Calculated properties

According to GGA-PBEsol, ordered InP0.5Sb0.5 (space group R3m) (under 8 GPa pressure) has a change in volume of -10.95 %. According to GGA-PBE, NaBiSSe (space group I41md) (-1.5% (110) biaxial strain, out-of-plane dimension fixed) (remark: doubtful: the k-points may have missed a band edge, or a crossing of bands) has a mean electron mass of 0.13 electron masses. At the rev-vdW-DF2 level, AlBNAs (space group P3m1) shows a lowest optical phonon at the zone centre (negative if imaginary) of -36.25 cm⁻¹. At the HSE06@PBE level, LaLuO3 (lanthanum lutetium oxide) (space group P3m1) ((0001) biaxial strain, ε = -2%) shows a calculated smallest direct gap of 6.358 eV. When unstrained LaLuO3 (perovskite, Pnma) is measured, the optical gap is 5.6 eV. According to Stillinger-Weber (force field), ordered ZnS0.5Se0.25Te0.25 (space group P3m1) has a bulk modulus of 95 GPa. According to GGA-PBE, NbZrO4 (space group P-4m2) ((100) biaxial strain, ε = +1.5%) has a density of states within about 0.2 eV of the Fermi level of 0.656 states/eV per atom, an energy relative to the unstrained cell of 3.546 meV/atom and a mean in-plane stress, positive in tension of 3.533 GPa. According to GGA-PBEsol, hexagonal Co2Ge (space group P63/mmc) (at 20 GPa) has a volume of 10 Å³ per atom. According to TPSS, VW4Si10 (space group I4/mmm) has a calculated band gap of 0.0 eV. According to revTPSS, LuPb2VO6 (space group P4/mmm) (remark: doubtful: it includes the strain energy of another functional's geometry) has an energy of formation of -2.0 eV per atom. According to GGA-PBEsol, SnCd2F6 (space group Cmmm) (remark: doubtful: it includes the strain energy of another functional's geometry) has an energy of formation of -2.1 eV per atom. According to PET-OMAD-S (machine-learned potential), YIn3N4 (space group Pm-3m) has a longitudinal speed of sound in a polycrystal of 6.143 km/s, a transverse speed of sound in a polycrystal of 3.597 km/s and an elastic Debye temperature of 503.5 K. At the GLLB-SC level, 3R-MoSSe (space group R3m) (+2% biaxial strain in the (0001) plane) shows a mean electron mass of 0.66 electron masses.